{"formula": "2H-VSe2", "xc": "DFT-LDA", "total magnetic moment per atom [μB/atom]": 0.2}
{"formula": "InCrO2", "sg": "R-3m", "case": "+0.5% biaxial strain in the (11-20) plane", "xc": "HLE17", "total magnetic moment per atom [μB/atom]": 0.8}